Computed values

Cd₂Zn₃S₃Se₂(11-20) surface in #160, slab thickness = 8.0 Å by HSE06 hybrid DFT => E_vac − E_CBM 3.71 eV
MgPb₂SSe₂(010) surface in #44, slab thickness = 5.9 Å by HISS => E_vac − E_CBM 2.99 eV